Computed values

1. surface reaction CH₂CCH_ads → CH₂C_ads + CH_ads over Cu(111): rev-vdW-DF2 d_TS(C–C) of the breaking bond 2.20 Å, ν_imag of the transition state (magnitude, slab frozen) 215 cm⁻¹, transition-state net Bader charge of the adsorbate -0.89 e, E_ZPE(TS) − E_ZPE(IS) -0.04 eV
2. an isolated pair of neutral Cr and Hf atoms, lowest electronic state found, head-on collision, by centre-of-mass energy: scalar-relativistic MP2 (remark: not checked against measurements; lacks spin-orbit coupling, which matters here) distance of closest approach r_0 at E = 100 eV 1.022 Å
3. the Ti vacancy on Al/Ti-terminated L10 TiAl(110), ideal cut: PBEsol (remark: not checked against measurements; uses lower magnetic states in which it wasn't relaxed) effective formation energy E_f,eff at T = 300 °C, referenced to the stoichiometric bulk 1.13 eV
4. 180° domain wall on (11-20) in R3c LiTaO₃, Y wall at -1% equibiaxial strain transverse to P_s: PBEsol (remark: not checked against measurements) domain wall formation energy per unit area 74.2 mJ/m², DW migration barrier (whole wall, one step) 27.3 mJ/m², polarisation change across the domain wall 122.2 μC/cm²
5. cubic ruthenium monosilicide (space group Pm-3m, no. 221), ruthenium–silicon divacancy: RPBE + transition-state theory with r2SCAN vibrations (remark: the same calculation in r2SCAN missed its lab check on diffusion in compounds) log10 of the defect diffusion coefficient in cm²/s at 300 °C -21.9
6. wurtzite GaN (space group P63mc), Tc on Ga's site, net spin 1 μB at charge +1 and 0 μB at charge 0: r2SCAN (remark: such values missed their lab check) Franck–Condon shift d_FC in charge state +1, from the geometry of charge state 0 0.45 eV, Huang-Rhys parameter for charge state +1, from the relaxed geometry of charge state 0 7.8, ħω_eff, charge state q = +1, along the +1/0 configuration coordinate 49 meV, Franck–Condon shift d_FC in charge state 0, from the geometry of charge state +1 0.43 eV, Huang-Rhys parameter for charge state 0, from the relaxed geometry of charge state +1 7.6, ħω_eff, charge state q = 0, along the +1/0 configuration coordinate 48 meV
7. B2 NiAl (space group Pm-3m), Au on Al's site: RPBE (remark: not checked against measurements) trace of the relaxation volume tensor 5.2 Å3, biaxial strain coefficient of the formation energy, (001) plane, tensile strain positive -33 meV/%, strain derivative of the defect formation energy under uniaxial tension along [100] -10 meV/%
8. gas-phase reaction Sr(C5Me5)2 + H2O → Sr(C5Me5)(OH) + C5Me5H: ωB97M-V//PBE0-D3(BJ) (remark: not checked against measurements; the saddle lies below the separated products; the reactants first form a complex; the barrier from the reactants' complex may be much higher) ΔH^‡ at 298 K for one step, referenced to isolated reactants -6.4 kJ/mol, apparent Gibbs free energy barrier of the single step at 298 K and 1 bar, relative to infinitely separated reactants 39 kJ/mol, apparent Gibbs free energy barrier of the single step at 500 K and 1 bar, relative to infinitely separated reactants 70 kJ/mol, apparent Gibbs free energy barrier of the single step at 700 K and 1 bar, relative to infinitely separated reactants 101 kJ/mol
9. amorphous In-Ga-Zn oxide (In:Ga:Zn = 1:3:2), O atom (bonded to 1 In, 1 Ga and 1 Zn; to 1 In, 1 Ga and 2 Zn without the defect; 1.61 Å from the defect) at interstitial H (charge +1; as a hydroxyl; nearest metals Zn at 2.2 Å, Zn at 2.4 Å, Ga at 2.4 Å, Zn at 2.5 Å and Zn at 2.5 Å): r2SCAN (remark: such values missed their lab check; a learned potential made the glass; the sign means little, as η is near 1) ¹⁷O quadrupolar coupling constant C_Q 3.95 MHz, EFG asymmetry parameter η 0.92
10. amorphous In-Ga-Zn-O (In:Ga:Zn = 2:1:2), H atom (neighbours Zn at 1.72 Å (which has 3 O), Zn at 1.72 Å (3 O), In at 2.34 Å (5 O); nearest O at 2.64 and 2.67 Å) at an O vacancy holding one H (charge +1; as H on metal; the missing O was bonded to 2 In and 2 Zn; nearest metals Zn at 1.8 Å, Zn at 1.9 Å, In at 2.2 Å, In at 2.6 Å and Ga at 3.4 Å): r2SCAN (remark: such values missed their lab check, which had only other elements; a learned potential made the glass) ²H quadrupole coupling constant C_Q -0.040 MHz, EFG asymmetry parameter η 0.83
11. Si3N4 on the polar faces of Al0.25Ga0.75N, N atom (bonded to 3 Si at 1.74 to 1.78 Å; 2.4 Å from the defect's centre; 5.7 Å into the amorphous Si3N4 from the interface at the metal face (0001) of Al0.25Ga0.75N) at interstitial H (charge -1; 4.9 Å into the amorphous Si3N4 from the interface at the metal face (0001) of Al0.25Ga0.75N) in a stack: HSE06 ΔSCF (remark: atoms' shifts narrowly missed their lab check; one small model of the interface; includes this model's interface dipole) N 1s core-level shift relative to the mean binding energy inside defect-free Al₀.₂₅Ga₀.₇₅N -0.86 eV
12. the gas-phase dissociative ionization e⁻ + Co(OH) → Co + OH⁺ + 2 e⁻: CCSD(T)//ωB97X-D3(BJ) (remark: not checked against measurements) thermochemical threshold E_th(0 K) 16.69 eV
13. Hf (space group P63/mmc), slip by 1/3[-12-10] on (10-10), under 3% compressive strain along the plane's normal, counting the work against that constant stress: r2SCAN (remark: not checked against measurements) unstable stacking energy, atoms relaxed only perpendicular to the fault plane 507 mJ/m², u_max/u_slip on the γ-line, with relaxation only perpendicular to the slip plane 0.42, τ_max (relaxed only along the normal) 6.40 GPa
14. fluorinated m-HfO₂(-111) at a coverage of 18.3 F atoms nm⁻², surface Hf atom (bonded to 3 O and 4 F, and to F of the adsorbate; 2.2 Å below the adsorbate-free surface's top heavy atom) beside reacted F2 (split into 2 × F (on Hf)), adsorption density 0.76 nm⁻²: r2SCAN ΔSCF on r2SCAN+rVV10 geometries (remark: its lab check passed, but had no case like this; the surface is metastable, as it has a lower form; its calibration, in a metal, may not carry over; other products may be lower; less sure for a transition metal in a compound) Hf 4f7/2 core-electron binding energy (CEBE) from the adsorbate-free substrate's vacuum level on a scale anchored to one measured line 25.03 eV
15. aqueous cleavage of the Si-H bond of Si(SiH3)(PH2)(OH)-H (a cluster model of silicon with phosphorus) by HF2⁻, 3 additional explicit water molecules, 1 M etchant, associative mechanism: DLPNO-CCSD(T)/CBS//B3LYP-D4 plus ωB97M-V/SMD solvation (remark: this method missed its lab check) Gibbs free energy barrier at 25 °C (largest rise from the reactants or any preceding minimum) 64.3 kJ/mol, log10 of the reaction rate per bond in 1/s from the Eyring equation at 25 °C with 1 M etchant 1.5
16. the aqueous oxidation of the Ge-Ge bond of Ge(GeH3)(SiH3)(OH)-GeH3 (a cluster model of SiGe) by HO2⁻, 3 further explicit waters, etchant at 1 mol/L, one-step oxidation: ωB97M-V/SMD//B3LYP-D4 (remark: this method missed its lab check) ΔG(separated reactants → reactant complex) at 25 °C 11.3 kJ/mol, Gibbs energy of the transition state relative to the separated reactants (2 Ge-O bonds form, Ge-Ge breaks, O-O breaks and H transfer, 25 °C) 82.3 kJ/mol, Gibbs free energy of the product complex relative to the separated reactants at 25 °C -345.3 kJ/mol
17. β-Si₃N₄(0001) with a mixed termination of 6.0 NH₂ nm⁻² and 6.0 NH nm⁻², etch step (*N)2(*NH)Hf(NH2) + HF(g) + H2O(g) → (*N)2(*NH)HfF + H2O(g) + NH3(g) (HF replacing NH2, with H2O as the proton's relay; Hf in place of the reacting Si atom; the site also has a dative bond to *NH), 1.50 nm² slab model: r2SCAN+rVV10 (remark: not checked against measurements; a lower adsorbed state, with the proton already passed, may exist) total adsorption energy of the two co-adsorbed reactants (negative for exothermic adsorption) -1.28 eV
18. single Mo adatom on monolayer MoS2 under 3% of biaxial tension: HSE06+D3(BJ)//r2SCAN+rVV10 (remark: the same calculation in r2SCAN+rVV10 missed its lab check on metal adatoms) ΔE_ads from the free atom (negative = exothermic) -3.267 eV
19. a-TiO₂ with an OH site density of 4.1 sites/nm², reaction [C6H6N]* + MoCl5 → Cl* + [C6H6N]MoCl4 at a full inhibitor layer of aniline (bound by aniline + OH* → C6H6N* + H2O; 2.7 per nm²), less one molecule per cell,, 1.46 nm² supercell, gas pressure 10 Pa: transition-state theory on optB88-vdW//r2SCAN+rVV10 (remark: not checked against measurements; in the adsorbed product the ligand only bridges to the surface; one patch of a glass that a learned potential made; the separated products may be too high; with estimated vibrations) log10(k_des/s⁻¹) of the gaseous product at 400 °C 12.6
20. splitting of cyclo[CH(O)CH₂CH₂CHCHCH] into cyclohexa-1,3-diene and atomic oxygen on rhodium (111) (all species adsorbed), chd: 1,3-cyclohexadiene: optB88-vdW//rev-vdW-DF2 (remark: the same calculation in rev-vdW-DF2 missed its lab check) transition-state energy relative to the adsorbed reactant 0.67 eV
21. hexagonal BaZnSn (space group P6₃/mmc, no. 194), r2SCAN lattice parameters and atomic positions: HSE06 + Boltzmann transport with a constant mean free path (remark: not checked against measurements) orbital MR (B ⊥ I, Bλ = 100 T nm, three-axis average) 1.9 %, orbital MR (B ⊥ I, Bλ = 1000 T nm, three-axis average) 130 %, relative resistivity change from orbital motion in a longitudinal magnetic field, averaged over three axes at Bℓ = 100 T nm 0.11 %, relative resistivity change from orbital motion in a longitudinal magnetic field, averaged over three axes at Bℓ = 1000 T nm 2.7 %
22. hexagonal aluminium nitride (space group P6₃mc, no. 186), Al-site Fe at a c-type TSD, Burgers vector b = [0001], ξ ∥ [0001], most stable core structure found, defect spacing of 10.0 Å along the dislocation line: HSE06 on r2SCAN geometries (remark: the same calculation in r2SCAN missed its lab check in Si) segregation energy to the dislocation for charge state 0, sign chosen so that positive means attraction 1.33 eV, segregation energy to the dislocation for charge state -1, sign chosen so that positive means attraction 1.85 eV
23. rhombohedral IGZO (space group R3m, no. 160), beryllium-for-zinc substitution, ordered structural model, uncharged defects at 1 × 10²⁶ m⁻³, orientation-averaged: r2SCAN + T-matrix and Boltzmann transport (remark: this method missed its lab check; the real, disordered material conducts heat much less well) lattice thermal conductivity at 300 K with defect scattering from the mass difference only 23.2 W/(m K), lattice thermal conductivity at 300 K with defect scattering from force-constant changes only 23.0 W/(m K)
24. third intermediate in the aqueous cleavage of the Si-N bond of SiF3-NHSiH3 (a cluster model of silicon nitride) by water (helped by H3PO4), 3 further explicit waters, etchant at 1 mol/L, associative path; at this point: adduct: ωB97M-V/SMD//B3LYP-D4 WBI of the Si–N bond to the leaving group 0.46, charge of the central Si in Knizia's intrinsic atomic orbital scheme 1.95 e, net atomic charge of the leaving N from IAO population analysis -0.94 e
25. gas-phase protolysis Ir(C2H4)2Cp + HCOOH → Ir(C2H4)2(HCOO) + CpH: transition-state theory with Eckart tunneling on PBE0-D3(BJ)//ωB97X-D3(BJ) (remark: the same calculation in ωB97M-V missed its lab check on rates) log₁₀ of the rate coefficient in cm³ molecule⁻¹ s⁻¹ at 100 °C in the high-pressure limit -30.9, log₁₀ of the rate coefficient in cm³ molecule⁻¹ s⁻¹ at 200 °C in the high-pressure limit -27.6, log₁₀ of the rate coefficient in cm³ molecule⁻¹ s⁻¹ at 300 °C in the high-pressure limit -25.4, log₁₀ of the rate coefficient in cm³ molecule⁻¹ s⁻¹ at 400 °C in the high-pressure limit -23.8
26. bulk solid phase of InF₃ (space group R-3c), etch reaction InF3(s) + 2 HNMe2(g) → InF(NMe2)2(g) + 2 HF(g): RPBE//r2SCAN+rVV10 (remark: only r2SCAN+rVV10 has a lab check's verdict) ΔE_rxn per atom removed (overall reaction) 3.08 eV
27. hydrogen interstitial (H_i) in amorphous Ga-Zn oxide with Ga:Zn = 5:1: r2SCAN + transition-state theory (remark: a learned potential made the glass; the activation energy is too high, to judge by measurements) sample-to-sample standard deviation of the diffusion activation energy, charge +1, 100–400 °C 0.27 eV
28. the gas-phase dissociation BMe2(AsH3) → BMe2 + AsH3: r2SCAN-D4//ωB97X-D3(BJ) (remark: not checked against measurements; the neutral has a lower form) energy required to break the bond at T = 0 K 0.55 eV
29. ring opening of adsorbed cyclo[C(CC)CCCHCHCH] to CCHCHCHC(C)CC* on Mo(321): rev-vdW-DF2 (remark: this method missed its lab check) transition-state energy relative to the adsorbed reactant 0.88 eV
30. gas-phase reaction MoOF4 + SiH3OH → MoO(OSiH3)F3 + HF, second reactant: a molecular model of a lone silanol, in its smallest model; surface modeled: silica: ωB97M-V//ωB97X-D3(BJ) ratio of the Eckart tunneling-corrected to the uncorrected rate constant for the highest TS at 100 °C 1.4, ratio of the Eckart tunneling-corrected to the uncorrected rate constant for the highest TS at 200 °C 1.2, ratio of the Eckart tunneling-corrected to the uncorrected rate constant for the highest TS at 300 °C 1.2, ratio of the Eckart tunneling-corrected to the uncorrected rate constant for the highest TS at 400 °C 1.1
31. gas-phase protolysis MoO2Br2 + CH3CH(CH3)OH → MoO2(CH3CH(CH3)O)Br + HBr: ωB97X-D3(BJ) d(Mo-Br) for the reacting bond of reactant 1 2.38 Å, Mayer bond order of the reacting Mo-Br bond in the first reactant 1.03, Hirshfeld partial charge on the Mo atom of the first reactant 0.83 e, d(H–O) of the reacting bond in the second reactant 0.96 Å, Mayer bond index for the H-O bond that reacts in the second reactant 0.98
32. AlMe2Cl adsorbed on bare Si(111), with adatoms and rest atoms (2×2), associative (non-dissociative) adsorption at 0.65 nm⁻²: HSE06-D3//r2SCAN+rVV10 (remark: the same calculation in r2SCAN+rVV10 missed its lab check; partly dissociated, with a bond stretched by over 18%; counts from the monomer, though the vapour can be largely dimers; at best metastable, as a reacted form is lower in r2SCAN+rVV10) ΔE_ads (negative means binding) -1.77 eV